Computed values

## Gd2GeO5 (Pnma), 155Gd Mössbauer spectrum
r²SCAN results
mean isomer shift against a source in SmPd3: 0.53 mm/s